Calculated properties

At the r2SCAN+rVV10 level, AgAsS2 [P-1] shows a computed direct gap Eg^dir of 1.54 eV. Experiment gives AgAsS2 (phase not stated) a smallest direct gap of 2.14 eV (293 K, photoconductivity spectral maximum).
According to r2SCAN+rVV10, cubic In₇Pd₆Rh₂Zn(110) surface [Fd3̄m, no. 227] has a surface energy γ of 1.26 J m⁻².
According to r²SCAN, orthorhombic BiLa₂Pb [Cmcm, no. 63] has a volumetric mass density of 8.12 g cm⁻³, an energy relative to competing phases of 13 meV/atom, a cohesive energy of 4.28 eV per atom and a density of states at the Fermi level of 0.49 per eV per atom.
At the r²SCAN level, the (110) surface of KMnSe2 [I-4m2] shows a surface energy γ of 0.26 J m⁻².
At the r²SCAN level, AlO(OH) [Cmc21] shows a mean surface energy of the equilibrium morphology of 0.71 J m⁻², a fractional area of the dominant set of symmetry-equivalent faces on the Wulff polyhedron of 53 %, a particle flatness (Wulff model) of 3.95 and a formation energy of a 5-nanometer particle of -2.430 eV per atom. Measurements on AlO(OH) (boehmite, Cmcm) find a mean surface energy of 0.5 J/m² (surface enthalpy).
At the r2SCAN+rVV10 level, Ag2BeSiSe4 [Pc] shows a volumetric mass density of 5.33 g cm⁻³, an energy relative to competing phases of 24 meV/atom and a cohesive energy of 3.69 eV per atom.
According to r2SCAN+rVV10, rhombohedral AgC₂InO₆(0001) surface [R3̄, no. 148] has a surface energy γ of 0.56 J m⁻².
At the r²SCAN level, Sc3PbB5 [P-6m2] shows a net magnetic moment μ of 0.00 μB per atom.
According to r²SCAN, rhombohedral CaGa₂N₂ [R3̄m, no. 166] has a bulk modulus B of 135 GPa.
According to r²SCAN, the (213) surface of Fe4Pt3Au [I4/mmm] has a surface energy γ of 1.97 J m⁻².
According to vdW-DF-cx, rhombohedral CaNSr [R3̄m, no. 166] has an interlayer slip barrier per unit area of 0.69 meV Å⁻² and an interlayer sliding barrier (at the harder gap if there are two) of 1.09 meV Å⁻².
According to r2SCAN+U, wolframite NiO₄W(010) surface (on: cation) has an energy change upon H₂O adsorption on a metal or metalloid ion of -1.00 eV, an energy change upon NH₃ adsorption on a metal or metalloid ion of -1.24 eV and a cation-site adsorption energy of H₂O relative to that of NH₃ of 0.24 eV.